Simulation summary

| crystal | symmetry | case | theory | remark | result |
|---|---|---|---|---|---|
| gaseous ZrF3(NMe2) | - | name: (dimethylamido)trifluorozirconium | ωB97X-D3(BJ) | - | Hirshfeld charge of the zirconium atom 0.91 e; Hirshfeld charge q(F) per atom -0.29 e; Hirshfeld charge on the NMe2 ligand -0.05 e |
| lutetium gold telluride Lu$_5$Au$_2$Te$_2$ | Cmce, orthorhombic | r2SCAN-relaxed structure, b < c < a | r2SCAN + SOC + Boltzmann transport with a constant mean free path | the same calculation in r2SCAN missed its lab check; without dispersion, so weakly bound layers or chains may lie too far apart; so anisotropic that a polycrystal's value can lie far from the mean | single-band carrier concentration at 295 K from the absolute value of the mean R$_H$ 1.25 ×10²² cm⁻³; μ$_H$/λ at 295 K (mean free path λ in nm) 1.04 cm² V⁻¹ s⁻¹ |
| the reaction Mo(N(CH3)2)N* + H* → MoN* + HN(CH3)2* on Mo/N-terminated β-Mo2N(001) | - | - | harmonic transition-state theory on RPBE//rev-vdW-DF2 | the saddle is only one stage's, and another may be higher; DFT didn't follow the whole path | log10 k$_{fwd}$ (s⁻¹ per site, unit coverages) at 200 °C -5.9; log10 k$_{fwd}$ (s⁻¹ per site, unit coverages) at 300 °C -2.7; log10 k$_{fwd}$ (s⁻¹ per site, unit coverages) at 400 °C -0.4; log10 of the reverse reaction rate per site in s⁻¹ at unit coverages and 300 °C 5.8 |
| amorphous HfO2 with 6.7 F per nm² | - | reaction Hf(hfac)* + F* + Hhfac(g) → Hf(hfac)2* + HF(g) at a top Hf atom (originally bonded to 5 F and 1 O), 1.19 nm² cell | r2SCAN+rVV10 | not checked against measurements; a state may be metastable; crowded by its periodic images; one patch of a glass that a learned potential made; the surface is metastable, as it has a lower form | ΔE$_{rxn}$ for the ligand-uptake step -0.21 eV |
| Si(100)-(2×1), with one NH2 and one H on each dimer, and every NH2 on the same side of the row | - | Cl atom (bonded to Si; Cl-Si 2.08 Å) of intact adsorbed SiH2Cl2, coverage 0.85 per nm² | r2SCAN+rVV10 | at best metastable, as a reacted form is lower | Δz above the uppermost heavy atom of the adsorbate-free surface 1.7 Å |
| clean Ru(0001) surface | - | reaction [C6H5N]H* + RuCp2 → [C6H5N]Ru(C5H5)* + CpH (RuCp2 = bis(cyclopentadienyl)ruthenium) at a full inhibitor layer of aniline (bound by aniline → C6H6N* + ½ H2; 1.9 per nm²), slab cell with a surface area of 1.57 nm² | r2SCAN+rVV10 | - | Bader net atomic charge of the reacting N at the saddle point -1.12 e; Bader net atomic charge of the reacting H at the saddle point 0.24 e; Bader net atomic charge of the reacting Ru at the saddle point 0.84 e; Bader net atomic charge of the reacting C at the saddle point -0.22 e |
| neutral complex [Zn(H$_3$SiO$_4$)(OH)(H$_2$O)$_4$] in water | - | octahedral, singlet, ligand bound by 1 O, protonated at O ×3; ligand, in any protonation state: silicate | B3LYP-D4/C-PCM with no outer waters | - | largest harmonic wavenumber 3830 1/cm |
| the reaction Mo((CH3)3CN)2(N(CH3)2)2* → Mo(CH3C(CH2)(CH3)N)((CH3)3CN)(N(CH3)2)2* + H* on Mo(110) precovered with 14.3 Zn per nm² | - | 1.75 nm² cell | RPBE//rev-vdW-DF2 | the reactant is unbound in this method, so this means little | activation energy from the adsorbed reactant 2.22 eV |
| amorphous In-Ga-Zn oxide (In:Ga:Zn = 1:1:2) | - | H atom (neighbours Ga at 1.67 Å (which has 3 O), Zn at 1.71 Å (3 O); nearest O at 2.75 and 2.78 Å) at an O vacancy holding one H (charge -1; as H on metal; the missing O was bonded to 1 Ga and 2 Zn; nearest metals Ga at 1.8 Å, Zn at 2.0 Å, Zn at 2.6 Å, Zn at 3.2 Å and Zn at 3.7 Å) | LAK on r2SCAN geometries | such values missed their lab check, which had only other elements; a learned potential made the glass; it may ionize in a larger cell; metals trap two of the electrons, and in HSE06 such forms are almost never as stable as charge +1; includes a lasting rearrangement of the glass | ²H quadrupolar coupling constant (C_Q) 0.077 MHz; quadrupolar asymmetry parameter η$_Q$ 0.26 |
| Cl interstitial in an amorphous In-Zn mixed oxide (In:Zn = 2:1 by moles of metal) | - | at a site where it rests at charge -1 as a chloride ion, with Cl bonded to In at 2.60 Å, In at 2.81 Å, In at 2.86 Å, In at 2.86 Å, Fermi level at the conduction band minimum, against ½Cl2 | HSE | a learned potential made the glass; not checked against measurements; one site in one model | charged-state formation energy (q = -1) -0.69 eV |
| a 3-atom W cluster on monolayer 1T-SnS2 | - | lowest form found, including any reaction with the surface | r2SCAN+rVV10 | this method missed its lab check; it reacts with the surface, and a lower structure may well be missing | energy gain per atom on clustering of isolated adatoms (positive if clustering is favorable) 0.77 eV; excess energy per atom relative to the bulk metal 1.17 eV; mean adsorption energy per atom relative to free atoms (positive = exothermic) 7.19 eV |
| α-cristobalite SiO$_2$(101) with single silanols (one OH per surface Si) at 4.9 per nm² | - | reaction O-Hf(C5H5)(NMe2)2* + H2 → O-HfH(C5H5)(NMe2)* + HNMe2 (co-reactant's ligand exchange; following O-H* + HfCp(NMe2)3 → O-Hf(C5H5)(NMe2)2* + HNMe2; the grafted Hf is bonded to one O of the surface), lateral cell area of 1.63 nm² | RPBE//r2SCAN+rVV10 | r2SCAN+rVV10 missed its lab check on barriers; a lower path may exist; other bonds change too | activation energy of the reverse reaction starting from the adsorbed products 0.92 eV; E$_a$,overall incl. desorption (largest energy increase from any state to a later one) 1.42 eV |
| reaction Ni(PF3)4(g) + 1/2 [Al(N(CH3)2)3]2(g) → NiAl(s) + 4 PF3(g) + 3 CH3NCH2(g) + 3/2 H2(g) | - | - | RPBE//rev-vdW-DF2 | this method missed its lab check, putting depositions too far uphill | electronic energy of reaction 4.11 eV; Gibbs reaction energy at 200 °C, all gases at 1 bar each -1.96 eV; Gibbs reaction energy at 300 °C, all gases at 1 bar each -3.05 eV; Gibbs reaction energy at 400 °C, all gases at 1 bar each -4.13 eV |
| aqueous GaCl$_2$(H$_2$O)-NH$_2$ + HBr reaction (Ga–N cleavage, GaN cluster model) | - | 3 additional explicit water molecules, 1 M preassociated etchant, incoming ligand binds to the metal first | LC-ωPBE-D3(BJ)/SMD//B3LYP-D4 | this method missed its lab check; includes the metal's uptake of water; the metal may hold too few waters | relative Gibbs energy of the pre-reactive complex (25 °C, separated reactants as zero) -7.0 kJ mol⁻¹; Gibbs free energy change at 25 °C from the separated reactants to transition state 1 (Ga-Br bond-forming step) 24.9 kJ mol⁻¹; G$_{rel}$ of the intermediate after coordination of a new non-water ligand to the metal and before bond cleavage (25 °C, reference: separated reactants) -7.4 kJ mol⁻¹; G(TS2) − G(separated reactants) for Ga–N bond breaking with H transfer at 25 °C 48.0 kJ mol⁻¹; Gibbs free energy of the product complex relative to the separated reactants at 25 °C -23.9 kJ mol⁻¹ |
| breakup of free W(CO)$_4$(NH$_3$)⁺ into the NH$_3$⁺ fragment ion and its neutral partner W(CO)$_4$ | - | - | ωB97M-V//ωB97X-D3(BJ) | not checked against measurements; far from the other functionals | ΔE of dissociation at 0 K 4.57 eV |
| a-Ga$_2$O$_3$ | - | O atom (bonded to 3 Ga; 3.67 Å from the defect) at an O vacancy (charge +2; the missing O was bonded to 3 Ga; nearest metals Ga at 1.9 Å, Ga at 2.0 Å, Ga at 2.1 Å, Ga at 2.7 Å and Ga at 2.9 Å) | r²SCAN | not checked against measurements; a learned potential made the glass; without the cell's charged background, about 0.2 eV higher per unit of positive charge; with the core hole its sign may differ | O 1s binding energy shift without final-state effects, relative to the O average in the defect-free film 0.08 eV; O 1s binding energy shift in the initial-state approximation, relative to the same atom without the defect 0.08 eV |